{"formula": "Mg2CdZnO4", "sg": "P3m1", "xc": "DFT-PBEsol", "remark": "doubtful", "static dielectric constant κ": 8}